Computed values

When In3 Ru2 Ti3 (P-62m) is calculated with PET-MAD-S 1.6 (machine-learned potential), the lowest zone-centre optic mode frequency (negative when imaginary) is 68.05 cm-1.